DFT results

[rVV10] WTaS4 (Pmmn), 2D form, 2 ML: cleavage energy E_cl = 0.49 J m⁻²
[rev-vdW-DF2] Al2TeSe (P3m1), Ge on the Al site (site 2 of 4), 1-in-16 replacement (remark: doubtful): substitution energy = 1.63 eV
[BEEF-vdW] MoW4C5 (P-6m2): density of states N(E) averaged over approximately E_F ± 0.4 eV = 0.175 states/eV per atom
[r2SCAN] SnNi5 (Cmmm), (100) surface plane, t_film = 5.5 Å (remark: doubtful: it includes the strain energy of another functional's geometry): surface energy per unit area = 1.98 J m⁻²
[optB86b-vdW+SOC] AlMnSi (P4/nmm), (001) surface plane, t_film = 11.4 Å (remark: doubtful: it includes the strain energy of another functional's geometry): surface energy per unit area = 1.86 J m⁻²
[r2SCAN] Ti8C3N4 (C2/m), neutral vacant Ti site (next to 3 C and 2 N), 30 atoms per supercell: average outward breathing displacement of the defect's nearest neighbours = 0.060 Å, greatest distance moved by any host atom = 0.094 Å
[r2SCAN] Mo4Nb5 (I4/mmm), (110) surface plane, t_film = 6.8 Å (remark: doubtful): density of states N(E) averaged over approximately E_F ± 0.2 eV = 1.060 states/eV per atom
[PBEsol] Co3Mo4 (Cmmm), neutral Mo-on-Co antisite defect, cobalt-rich, 28 atoms/cell: E_form = 0.83 eV
[HSE06] MoSn3Zr2Se12 (P312) (remark: doubtful: it includes the strain energy of another functional's geometry): ΔH_f = -0.67 eV atom⁻¹
[PBEsol] V2Nb2Ta3N7 (P3m1), Bi on the Ta site (site 3 of 3), 16.7% Bi-doped (remark: doubtful): net magnetic moment of the simulation cell (spin only) = 0.162 Bohr magnetons, highest spin magnetic moment among all atomic sites = 0.026 Bohr magnetons
[N12] AlCuSTe (Cc), (010) surface plane, t_film = 15.9 Å: calculated direct gap E_g,dir = 1.569 eV
[PET-OMat-S (machine-learned potential)] WUC2 (Pnma), (100) surface plane, t_film = 11.2 Å: surface energy per unit area = 2.93 J m⁻²